{"formula": "4H-silicon carbide", "sg": "No. 186", "case": "tin-on-carbon substitution (Sn_C), 4H polytype, hexagonal (h) C site, neutral, 1e20 defects/cm³, averaged over directions", "xc": "HSE06 (partly with r²SCAN force constants) + T-matrix and Boltzmann transport", "remark": "the same calculation in r2SCAN missed its lab check; from a small supercell, whose images affect the defect strongly", "κph at T = 200 K [W/(m·K)]": 216, "κph at T = 400 K [W/(m·K)]": 118, "κph at T = 600 K [W/(m·K)]": 85.3}